Q: What does HSE06 give for interstitial Ag in β-Si3N4 (P63/m) (remark: a lower state may be missing; less sure for a partly filled d or f shell; a charge may not be stable; the host's gap may be too narrow; this method missed its lab check)?
A: The charge-state transition level (0/+) referenced to the VBM is 4.49 eV, the charge-state transition level (0/+) under the CBM is 1.27 eV, the charge-state transition level (-/0) referenced to the VBM is 4.68 eV and the charge-state transition level (-/0) under the CBM is 1.09 eV.

Task: estimate the r2SCAN result for Si_Ni at the NiAl(110)/α-quartz SiO<sub>2</sub>(0001) coincidence interface with O-terminated SiO<sub>2</sub> (substituting for Ni 1.9 Å from the interface plane, one solute atom per 1.74 nm², matched at 15:8 surface cells, rotated by 30°, SiO2 strained by 2.9% and 0.8%) (remark: not checked against measurements; an idealized interface, with no sites tried inside the SiO2; the partner has distorted; the solute relaxes over 1 Å off that site).
Answer: impurity segregation energy with respect to a substitutional lattice site in bulk NiAl (negative if bound) -1.97 eV

Task: estimate the PBEsol ΔSCF on r2SCAN+rVV10 geometries result for an Al atom (in AlCl2; bonded to 2 Cl, and to 3 Ru of the surface) of reacted AlCl3 (split into AlCl2 (on Ru) and Cl (on Ru)) on bare Ru(0001) (coverage 0.99 per nm²) (remark: its lab check passed, but had no case like this; its calibration, in a metal, may not carry over; other products may be lower).
Answer: Al 2p3/2 BE (vs. E<sub>F</sub>, one-point calibration to experiment) 72.97 eV

Task: estimate the r2SCAN+rVV10 result for HNMe2 adsorbed on bare Ni(111) (coverage 1.20 per nm², intact).
Answer: shortest interfacial N-Ni bond, adsorbate N to substrate Ni 2.06 Å and largest change in d(C–N) from the free to the adsorbed molecule 0.022 Å

Q: What does r2SCAN+rVV10 give for Hf(NEt2)4 adsorbed on amorphous HfO2 with 6.7 OH per nm² (coverage 0.42 per nm², intact) (remark: one small patch, and a learned potential made the glass; at best metastable, as a reacted form is lower in r2SCAN+rVV10)?
A: The energy cost of deforming the surface to its adsorbed geometry is 0.09 eV, the adsorbate deformation energy is 0.27 eV, the ΔE<sub>int</sub> of the deformed adsorbate and slab is -1.87 eV and the nonlocal vdW term of the adsorption energy is -1.08 eV.

Q: What does HSEsol give for a defect pair of a F substitutional on O and a vacancy on the Zn sublattice in zinc oxide (ZnO) (in its lowest form at each charge) (remark: not checked against measurements)?
A: The lowest eigenvalue of the elastic dipole tensor in charge state 0 (positive for lattice expansion) is 3.4 eV, the middle principal value of the elastic dipole tensor P<sub>ij</sub> at q = 0 (positive = expands the crystal) is 3.8 eV and the largest principal value of the elastic dipole tensor in charge state 0 (positive for lattice expansion) is 5.5 eV.

Q: What does RPBE give for BH<sub>3</sub> on the bare RuAl(110) surface (coverage 1.00 per nm², intact) (remark: the same calculation in r2SCAN+rVV10 missed its lab check; partly dissociated, with a bond stretched by over 18%; counts from the monomer, though the vapour can be largely dimers)?
A: The adsorption energy, defined as E(adsorbate/surface) − E(surface) − E(free adsorbate) is -2.18 eV.

Q: What does r2SCAN give for SnO2 (P42/mnm) with F on 2.08% of the O sites (1.1×10²¹ cm⁻³) (periodic array of neutral dopants, at the undoped r2SCAN lattice, no spin-orbit coupling) (remark: the same calculation in HSE06 missed its lab check)?
A: The E<sub>F</sub> − E<sub>V</sub> is 3.004 eV, the blue shift of the absorption edge is 1.410 eV, the m*<sub>opt</sub> (electrons) is 0.411 m0 and the unscreened plasma frequency is 1.96 eV.

Q: What does HSE06 on r2SCAN geometries give for β-Ga2O3 (C2/m) with Si on 4.17% of the Ga sites (1.6×10²¹ cm⁻³) (periodic array of neutral dopants, site beside 4 O, at the undoped r2SCAN lattice, site symmetry m, no spin-orbit coupling) (remark: not checked against measurements)?
A: The E<sub>F</sub> − E<sub>C</sub> (undoped host with the same number of electrons in jellium) is 1.434 eV.

Task: estimate the r2SCAN-D4//ωB97X-D3(BJ) result for electron-attachment-induced O<sub>2</sub>CH loss from gas-phase Rh(O<sub>2</sub>CH)<sub>2</sub> giving Rh(O<sub>2</sub>CH)⁻ (remark: not checked against measurements; a ground state's spin is unsure).
Answer: thermodynamic threshold energy at 0 K 2.78 eV

Q: What does r2SCAN+rVV10 give for a C atom (bonded to 3 H and C; the lower in binding energy of 2 such; one of 3 alike) of gaseous (tert-butylimido)tris(diethylamido)niobium (Nb(NtBu)(NEt2)3) (isolated molecule)?
A: The interatomic distance between bonded C and H atoms is 1.09 Å and the bond length d(C-C) is 1.53 Å.

Task: estimate the HSE06 result for a vacancy of Ge in zinc-blende SiGe (F-43m) (an ordered alloy, charge -3, spin 1/2, about C2v symmetry, nucleus: Si with 3 Ge at 2.44 to 2.46 Å, 3.1 Å from the atom with the most spin, mean of 2 alike) (remark: a lower, rearranged state exists; the state is in doubt; rough, as it's sensitive to the k-mesh; the isotropic part lacks core polarization).
Answer: smallest-magnitude principal value of the ²⁹Si hyperfine tensor 26.2 MHz, middle principal silicon-29 HFC value by magnitude 26.3 MHz and ²⁹Si HF tensor principal value A<sub>ii</sub> (largest in magnitude) 26.9 MHz

Task: estimate the r2SCAN+rVV10 result for La–Y co-doped polar o-phase ZrO<sub>2</sub> (Pca2_1) with La on 3.12% and Y on 3.12% of cation sites, compensated by vacancies on 1.56% of O sites (stress-free, one quasi-random Zr30LaYO63 cell).
Answer: average Bader charge of La 2.12 e, average Bader charge of Zr 2.68 e, average Bader charge of Y 2.25 e and average Bader charge of O -1.35 e

Task: estimate the transition-state theory on ωB97M(2)//ωB97M-V result for the gas-phase reaction SnCl2 + H2O → SnCl(OH) + HCl (remark: not checked against measurements; the saddle lies below the separated products; the barrier from the reactants' complex may be much higher).
Answer: common logarithm of the pseudo-unimolecular rate constant in s⁻¹ at 200 °C with the co-reactant at 100 Pa 0.0, common logarithm of the pseudo-unimolecular rate constant in s⁻¹ at 300 °C with the co-reactant at 100 Pa 0.5 and common logarithm of the pseudo-unimolecular rate constant in s⁻¹ at 400 °C with the co-reactant at 100 Pa 0.8

Task: estimate the r2SCAN-D4//PBE0-D3(BJ) result for the gas-phase reaction CH3N(CH3)CH2CHNCH3 → HN(CH3)2 + CH2CHNCH2 (remark: the same calculation in ωB97M-V missed its lab check on main-group barriers).
Answer: activation enthalpy at 298 K (one step) 277.7 kJ mol⁻¹

Task: estimate the r2SCAN result for a Zn atom (bonded to 4 O; 2.88 Å from the defect) at interstitial H (charge -1; as a hydroxyl; nearest metals Ga at 2.4 Å, Zn at 2.5 Å, Zn at 2.5 Å, Zn at 2.9 Å and Ga at 3.1 Å) in low-density amorphous InGaZnO<sub>4</sub> (5.53 g/cm³) (remark: such values missed their lab check; a learned potential made the glass; it may ionize in a larger cell; metals trap two of the electrons, and in HSE06 such forms are almost never as stable as charge +1; includes a lasting rearrangement of the glass).
Answer: ⁶⁷Zn C_Q 24.9 MHz and quadrupole asymmetry parameter η 0.60

Q: What does r2SCAN give for an N atom (bonded to 4 Ti at 1.95 to 2.12 Å; 2.2 Å from the defect's centre; in the electrode's outer plane) at a Ti vacancy (in the electrode's outer plane) in a stack of TiN(001)/m-HfO<sub>2</sub>(010)/TiN(001) stack (remark: one small model of the interface; the stack has a lower, rebuilt form)?
A: The ground-state Bader charge of N is -1.55 e.

Q: What does optB88-vdW//r2SCAN+rVV10 give for the reaction pyrrole → NC4H4* + H* (by N-H scission, with the H going to the surface's N) on TiN (100), bare (1.16 nm² cell) (remark: not checked against measurements)?
A: The ΔE<sub>r</sub> for forming the adsorbed products from the non-interacting reactants is -0.45 eV.

Q: What does r2SCAN+rVV10 give for Sc-substituted wurtzite AlN (8.33% cation-site substitution) ((0001) film at +1% biaxial strain, one quasi-random Al44Sc4N48 cell)?
A: The mean Z*<sub>⊥</sub>(Al), perpendicular to c is 2.56 e, the mean BEC of Al along c is 2.72 e, the mean Z*<sub>⊥</sub>(Sc), perpendicular to c is 2.92 e, the mean BEC of Sc along c is 3.20 e, the mean Z*<sub>⊥</sub>(N), perpendicular to c is -2.59 e and the mean BEC of N along c is -2.76 e.

Task: estimate the r2SCAN result for a free-standing 0.73 nm thick (110) film of Au (Fm-3m) (5 atomic layers) (remark: this method missed its lab check on elements' work functions).
Answer: Φ 5.00 eV

Q: What does r2SCAN+rVV10 give for the anatase modification of TiO<sub>2</sub> ((101) film at -2% biaxial strain, space group C2/m) (remark: not checked against measurements)?
A: The O weight at the valence band maximum (VBM) is 0.97 and the proportion of the conduction band edge derived from titanium states is 0.98.

Q: What does r2SCAN+rVV10 give for Y-substituted wurtzite AlN (33.3% cation-site substitution) ((0001) film at +3% biaxial strain, one quasi-random Al32Y16N48 cell) (remark: this method missed its lab check)?
A: The in-plane optical dielectric constant (perpendicular to c) is 5.22 and the high-frequency dielectric constant parallel to the c axis is 5.30.

Q: What does r2SCAN-D4//ωB97X-D3(BJ) give for the gas-phase formation of Nb(CH<sub>3</sub>)<sub>2</sub>Cl<sub>3</sub> and CH<sub>4</sub> from Nb(CH<sub>3</sub>)<sub>3</sub>Cl<sub>2</sub> and HCl by protonolysis (remark: the same calculation in ωB97M-V missed its lab check on transition metals' reaction enthalpies)?
A: The reaction enthalpy ΔH<sub>r</sub> (298 K) is -158.3 kJ mol⁻¹.

Task: estimate the HISS result for defect complex of an oxygen vacancy and an added fluorine atom near the a-SiO<sub>2</sub>/a-InGaZnO<sub>4</sub> heterointerface (model 2) (0.5 Å into the amorphous InGaZnO4 from interface 2) (remark: one site in one model; the defect moves or rebonds away from this site; a lower structure may be missing; not checked against measurements).
Answer: defect passivation energy, F<sub>2</sub> molecule reference, mid-gap Fermi level of amorphous InGaZnO<sub>4</sub> (negative = energy released) -3.01 eV and passivation reaction energy at the midgap Fermi level of amorphous InGaZnO<sub>4</sub>, HF consumed and 1/2 H<sub>2</sub> formed (negative if exothermic) 0.03 eV

Task: estimate the PBEsol ΔSCF on r2SCAN+rVV10 geometries result for a Hf atom (in Cl3H2HfO3Si; bonded to O and 3 Cl, and to O of the surface) of the adsorbed product of the step Si-O-H* + HfCl4 → Si-O-HfCl3* + HCl (earlier: SiCl4 binds at O-H and loses Cl as HCl, then H2O replaces the grafted group's Cl with OH, releasing HCl (three times)) on (101) surface of α-cristobalite SiO<sub>2</sub> with a single-silanol density of 4.9 nm⁻² (coverage 0.61 per nm²) (remark: its lab check passed, but had no case like this; its calibration, in a metal, may not carry over; the product may have lower forms; less sure for a transition metal in a compound).
Answer: Hf 4f7/2 core-electron binding energy (CEBE) from the adsorbate-free substrate's vacuum level on a scale anchored to one measured line 22.63 eV

Q: What does vdW-DF2 give for CoCp2 adsorbed on bare Co(0001) (coverage 1.19 per nm², intact) (remark: the same calculation in r2SCAN+rVV10 missed its lab check; partly dissociated, with a bond stretched by over 18%; at best metastable, as a reacted form is lower in r2SCAN+rVV10)?
A: The adsorption energy, defined as E(adsorbate/surface) − E(surface) − E(free adsorbate) is -0.47 eV.

Q: What does rev-vdW-DF2 give for the decomposition step of surface-bound cyclic CH<sub>2</sub>CH<sub>2</sub>CH<sub>2</sub>CH<sub>2</sub>CH to cyclic CH<sub>2</sub>CH<sub>2</sub>CH<sub>2</sub>CHCH plus adsorbed H on Mo(111) (remark: not checked against measurements)?
A: The energy change of the surface reaction, each species adsorbed on its own is -0.57 eV.

Q: What does HSE06 ΔSCF on r2SCAN geometries give for an In atom (with a share of the trapped electrons; neighbours O at 2.14, 2.19, 2.31 and 2.33 Å; nearest metal Zn at 2.87 Å; 5.55 Å from the defect) at interstitial H (charge -1; as a hydroxyl; nearest metals Zn at 2.4 Å, Zn at 2.5 Å, In at 2.6 Å, In at 2.6 Å and In at 2.8 Å) in amorphous In-Zn-O with In:Zn = 1:2 (remark: not checked against measurements; a learned potential made the glass; it may ionize in a larger cell; metals trap two of the electrons, and in HSE06 such forms are almost never as stable as charge +1; includes a lasting rearrangement of the glass; without the cell's charged background, about 0.2 eV higher per unit of positive charge)?
A: The In 3d binding energy relative to the average for indium in the defect-free film is -0.56 eV.

Task: estimate the r2SCAN+rVV10 result for tetragonal-phase (P4mm) KNbO<sub>3</sub>(001) with SrO-terminated SrVO<sub>3</sub>(001) top and bottom contacts shorted together (17 cation planes thick, ending in NbO2, cubic perovskite SrVO3 strained to fit the film, abrupt single-domain model) (remark: the same calculation in HSE06 missed its lab check; sensitive to the k-mesh; carriers spilled into the film in r2SCAN+rVV10, so barriers and fields reflect a pinned band edge, not the interface).
Answer: electron SBH at the interface on the tail side of the polarization vector -0.26 eV, electron injection barrier at the electrode to which the polarization points -0.37 eV, hole injection barrier at the electrode from which the polarization points away 2.23 eV and E<sub>F</sub> − E<sub>V</sub> at the interface that the polarisation points towards 2.34 eV

Q: What does PBEsol give for an N vacancy in a stack of amorphous SiO2 between TiN(001) electrodes with 1.7 more O per nm² (in the electrode's outer plane at interface 1, at a site bonded to 5 Ti, 8.6×10¹³ per cm²) (remark: one site in one model; not checked against measurements)?
A: The E^f at E<sub>F</sub> of the metal electrode, vs. N<sub>2</sub> molecules is 2.71 eV.

Q: What does LAK ΔSCF on r2SCAN geometries give for an In atom (with a share of the trapped electrons; neighbours O at 2.08, 2.31, 2.38 and 2.38 Å; nearest metal Zn at 2.53 Å; 2.63 Å from the defect) at an O vacancy (charge 0; the missing O was bonded to 2 In and 2 Zn; nearest metals Zn at 1.7 Å, In at 2.2 Å, In at 2.6 Å, Zn at 3.0 Å and Ga at 3.1 Å) in amorphous phase of In-Ga-Zn-O with 1:1:2 cation stoichiometry (remark: not checked against measurements; a learned potential made the glass)?
A: The In 3d binding energy relative to the average for indium in the defect-free film is -0.41 eV.

Q: What does r2SCAN give for In on Al's site near the interface of amorphous Al2O3 on amorphous InGaZn4O7 (2.1 Å into the amorphous Al2O3 from interface 1, at a site bonded to 4 O, Fermi level at the VBM of amorphous InGaZn4O7, against tetragonal In and fcc Al) (remark: one site in one model; not checked against measurements)?
A: The defect formation energy in charge state 0 is 4.11 eV.